compound  symmetry  case  method  density of states within about 0.2 eV of the Fermi energy [states/eV per atom]
Y3C2  R-3m  (11-20) surface, 5.4 Å film  r²SCAN+SOC  0.312